Q: What does rev-vdW-DF2 with HSE06 band edges give for Y on the In site in zincblende indium monoarsenide (with the pure elements as reservoirs) (remark: not checked against measurements)?
A: The formation energy with Fermi level in mid gap is -1.06 eV and the most stable charge with Fermi level in mid gap is 0.00 e.

Q: What does optB88-vdW//r²SCAN+rVV10 give for (2,4-dimethylpentadienyl)(ethylcyclopentadienyl)ruthenium adsorbed on a full inhibitor layer of butanal (bound by butanal → C4H8O*; 0.9 per nm²) on a-Si3N4 slab terminated by NH2 (4.3 nm⁻²) and NH (4.3 nm⁻²) (1.16 nm² cell) (remark: not checked against measurements; crowded by its periodic images; one patch of a glass that a learned potential made; the slab has a lower form)?
A: The molecular adsorption energy (negative if bound) is -1.29 eV.

Q: What does r²SCAN+rVV10//rev-vdW-DF2 give for Zr(N(CH3)2)2 adsorbed on Si-terminated ZrSi2(021) (axes c < a < b) (remark: the same calculation in rev-vdW-DF2 missed its lab check)?
A: The formation energy (against Zr(s), CH4(g), NH3(g) and H2(g)) is 1.14 eV.

Q: What does harmonic transition-state theory on RPBE//rev-vdW-DF2 give for the conversion of adsorbed MoO2(NH2)Cl2 to adsorbed MoO2(HCl)(NH)Cl on Mo/N-terminated β-Mo2N(001)?
A: The log10 of the forward rate constant in s⁻¹ (200 °C) is -0.6, the log10 of the forward rate constant in s⁻¹ (300 °C) is 1.8, the log10 of the forward rate constant in s⁻¹ (400 °C) is 3.5 and the log10 of the backward rate constant in s⁻¹ (300 °C) is 11.6.